amorphous hafnium niobium silicon aluminum oxide (Hf0.45Nb0.24Si0.23Al0.08O2.08) by r²SCAN (remark: a learned potential made the glass) → dielectric constant κ (static) 14.4